First-principles data

| crystal | space group | case | method | remark | isolated-step energy per unit length (extrapolated from terrace widths of 4.3 to 12.0 Å) [meV/Å] |
|---|---|---|---|---|---|
| TiN | Fm-3m | A step (close-packed, with a square microfacet) on the N-ended (111) surface, unreconstructed, one layer high | r2SCAN+rVV10 on rescaled PBEsol geometries | this method missed its lab check; run without spin, though a magnetic state lies lower; the unreconstructed terrace may be unstable against steps; a single point with large forces left, so relaxing it would change the energy | -242.6 |